formula; space group; case; theory; calculated band gap [eV]
Y2RhAl4Ge2; I4/mmm; (101)-oriented surface, 8.1 Å thin film; HSE; 0.0